Computed values

Formula  Symmetry  System  Functional  Remark  Total (electronic + ionic) dielectric constant
rhombohedral CdHfN₂  R-3m, #166  -  GGA-PBEsol  -  59
tetragonal BaScGeF  P4/nmm, #129  -  r2SCAN+D3(BJ)  doubtful  18
orthorhombic BeMg₄Se₃Te₂  Imm2, #44  -  GGA-PBEsol  -  8
tetragonal Y₂VSbO₈  I-4m2, #119  -  GGA-PBEsol  -  13
orthorhombic CdZn₃Te₂Se₂  Amm2, #38  -  GGA-PBEsol  doubtful  12
cubic Fr₂AgBiBr₆  Fm-3m, #225  -  r²SCAN  -  12
CsNaSe  P4/nmm  on the lattice of RbNaSe  GAM  -  8
SnSiGe3O9  C2  -  GGA-PBEsol  -  19
orthorhombic CaCdSn₂O₆  Imm2, #44  -  r²SCAN  -  26
rhombohedral SbInSe₃  R3c, #161  -  GGA-PBEsol  doubtful  48
triclinic ZnGa₂STe₂Se  P1, #1  (100) biaxial strain, ε = +0.8%  GGA-PBEsol  doubtful  12
AgScSnO4  I-4  -  r2SCAN+D3(BJ)  -  8
YAgSe2  C2/m  -  GGA-PBEsol  -  15
monoclinic Rb₂AuCuSe₂  C2/m, #12  constrained to the Cs₂AuCuSe₂ lattice  r²SCAN  -  9
monoclinic NaC₂Se₂  C2/m, #12  -  GGA-PBEsol  doubtful  11
tetragonal InAl₂N₃  I-4m2, #119  +1% (001) biaxial strain, out-of-plane dimension fixed  GGA-PBEsol  -  10
Ba6ZrSe5S3  Fmm2  -  r²SCAN  -  14
PbCd2STe2  P3m1  -  GGA-PBEsol  doubtful  14
monoclinic KNaYScTe₄  P2/m, #10  -  PBEsol+D3(BJ)-ATM  doubtful  17
cubic Sr₂ScAuO₆  Fm-3m, #225  constrained to the Ba₂ScAuO₆ lattice  GGA-PBEsol  doubtful: two programs disagree under PBEsol  64
rhombohedral Sc₂PbSnO₆  R3, #146  -  GGA-PBEsol  -  23
KLiHgSe2  I-4m2  -  GGA-PBEsol  doubtful  17
Mg2AuAlTe4  I-42m  -  GGA-PBEsol  doubtful  11
monoclinic LaLuSi₂O₇  C2, #5  constrained to the YLuSi₂O₇ lattice  GGA-PBEsol  -  11